DFT results

| Compound | Space group | Method | Result |
|---|---|---|---|
| BaLaAu2Sn2 | P-3m1 | r²SCAN | principal EFG component Vzz at the Au site 33.0 ×10²¹ V/m²; asymmetry parameter of the electric field gradient at Au 0.00; magnitude of e²qQ/h at the Au site 436 MHz; highest pure quadrupole resonance frequency of gold 218 MHz |
| Sr2CaGa2 | P4/mbm, tetragonal | r²SCAN | principal EFG component Vzz at the Sr site 5.73 ×10²¹ V/m²; asymmetry parameter of the electric field gradient at Sr 0.05; magnitude of e²qQ/h at the Sr site 42.2 MHz; highest pure quadrupole resonance frequency of strontium 7.04 MHz |
| Y2PtGe3 | Fmmm, orthorhombic | r²SCAN | principal EFG component Vzz at the Pt site 9.09 ×10²¹ V/m²; asymmetry parameter of the electric field gradient at Pt 0.03 |
| Ho2Au2Sn | P4_2/mnm, tetragonal | r²SCAN | principal EFG component Vzz at the Au site -9.59 ×10²¹ V/m²; asymmetry parameter of the electric field gradient at Au 0.41; magnitude of e²qQ/h at the Au site 127 MHz; highest pure quadrupole resonance frequency of gold 65.2 MHz |
| K2HgPt(CN)6·2H2O | P21/c | r2SCAN+rVV10 | principal EFG component Vzz at the Hg site -95.8 ×10²¹ V/m²; asymmetry parameter of the electric field gradient at Hg 0.20 |
| Zr3Ti2Pt3 | P6_3/mcm, hexagonal | r²SCAN | principal EFG component Vzz at the Pt site -11.9 ×10²¹ V/m²; asymmetry parameter of the electric field gradient at Pt 0.55 |
| Rh2IrS6 | C2/m, monoclinic | r²SCAN | principal EFG component Vzz at the Ir site -13.6 ×10²¹ V/m²; asymmetry parameter of the electric field gradient at Ir 0.84; magnitude of e²qQ/h at the Ir site 269 MHz; highest pure quadrupole resonance frequency of iridium 150 MHz |
| HfIr2Pt | P4/mmm, tetragonal | r²SCAN | principal EFG component Vzz at the Hf site -3.22 ×10²¹ V/m²; magnitude of e²qQ/h at the Hf site 263 MHz; highest pure quadrupole resonance frequency of hafnium 56.3 MHz; principal EFG component Vzz at the Ir site 5.11 ×10²¹ V/m²; asymmetry parameter of the electric field gradient at Ir 0.34 |
| Rb4AgAuBi2 | C2/m | r2SCAN+rVV10 | principal EFG component Vzz at the Au site -42.7 ×10²¹ V/m²; asymmetry parameter of the electric field gradient at Au 0.01; magnitude of e²qQ/h at the Au site 564 MHz; highest pure quadrupole resonance frequency of gold 282 MHz |
| IrPtZn4Ge2 | P-6m2, hexagonal | r²SCAN | principal EFG component Vzz at the Ir site 2.23 ×10²¹ V/m²; asymmetry parameter of the electric field gradient at Ir 0.00; magnitude of e²qQ/h at the Ir site 43.9 MHz; highest pure quadrupole resonance frequency of iridium 22.0 MHz; principal EFG component Vzz at the Pt site 5.01 ×10²¹ V/m²; asymmetry parameter of the electric field gradient at Pt 0.00 |
| Y8AuGe5 | I-4, tetragonal | r²SCAN | principal EFG component Vzz at the Au site -39.8 ×10²¹ V/m²; asymmetry parameter of the electric field gradient at Au 0.00; magnitude of e²qQ/h at the Au site 527 MHz; highest pure quadrupole resonance frequency of gold 263 MHz |
| ScAu2Zn2 | I4/mmm | r²SCAN | principal EFG component Vzz at the Au site -28.5 ×10²¹ V/m²; asymmetry parameter of the electric field gradient at Au 0.00 |
| PbHgPaBr6 | P-31c | r2SCAN+rVV10 | principal EFG component Vzz at the Pb site 0.47 ×10²¹ V/m²; asymmetry parameter of the electric field gradient at Pb 0.00; principal EFG component Vzz at the Hg site 0.22 ×10²¹ V/m²; asymmetry parameter of the electric field gradient at Hg 0.00; magnitude of e²qQ/h at the Hg site 2.06 MHz; highest pure quadrupole resonance frequency of mercury 1.03 MHz |
| Mg3Pt2 | Immm, orthorhombic | r²SCAN | principal EFG component Vzz at the Pt site -38.7 ×10²¹ V/m²; asymmetry parameter of the electric field gradient at Pt 0.09 |
| La6NiPt2 | P21/c | r²SCAN | principal EFG component Vzz at the Pt site -20.1 ×10²¹ V/m²; asymmetry parameter of the electric field gradient at Pt 0.74 |
| HgMnTeO6 | P312, trigonal | r2SCAN+U | principal EFG component Vzz at the Hg site -6.19 ×10²¹ V/m²; asymmetry parameter of the electric field gradient at Hg 0.00; magnitude of e²qQ/h at the Hg site 58.0 MHz; highest pure quadrupole resonance frequency of mercury 29.0 MHz; principal EFG component Vzz at the Mn site 1.02 ×10²¹ V/m² |
| ScIrGa | Pnma | r²SCAN | principal EFG component Vzz at the Ir site 26.8 ×10²¹ V/m²; asymmetry parameter of the electric field gradient at Ir 0.57 |
| Ba5AuZn4 | P4/mmm, tetragonal | r²SCAN | principal EFG component Vzz at the Au site -6.85 ×10²¹ V/m²; asymmetry parameter of the electric field gradient at Au 0.00; magnitude of e²qQ/h at the Au site 90.6 MHz; highest pure quadrupole resonance frequency of gold 45.3 MHz |
| V12IrSi3 | Pmmm, orthorhombic | r²SCAN | principal EFG component Vzz at the Ir site -5.38 ×10²¹ V/m²; asymmetry parameter of the electric field gradient at Ir 0.84; magnitude of e²qQ/h at the Ir site 106 MHz; highest pure quadrupole resonance frequency of iridium 59.0 MHz |
| BaAuGa11 | C2/m | r²SCAN | principal EFG component Vzz at the Au site 4.10 ×10²¹ V/m²; asymmetry parameter of the electric field gradient at Au 0.48; magnitude of e²qQ/h at the Au site 54.2 MHz; highest pure quadrupole resonance frequency of gold 28.1 MHz |
| ZrIrIn5 | P4/mmm, tetragonal | r²SCAN | principal EFG component Vzz at the Ir site 6.31 ×10²¹ V/m²; asymmetry parameter of the electric field gradient at Ir 0.00 |
| Ti3MoPt | Cmcm, orthorhombic | r²SCAN | principal EFG component Vzz at the Pt site 4.33 ×10²¹ V/m²; asymmetry parameter of the electric field gradient at Pt 0.26 |
| Sr2PtAu3In4 | P-4m2, tetragonal | r²SCAN | principal EFG component Vzz at the Pt site 9.62 ×10²¹ V/m²; asymmetry parameter of the electric field gradient at Pt 0.00 |
| AuGe2Te2 | C2/c, monoclinic | r2SCAN+rVV10 | principal EFG component Vzz at the Au site -8.47 ×10²¹ V/m²; asymmetry parameter of the electric field gradient at Au 0.79; magnitude of e²qQ/h at the Au site 112 MHz; highest pure quadrupole resonance frequency of gold 61.5 MHz |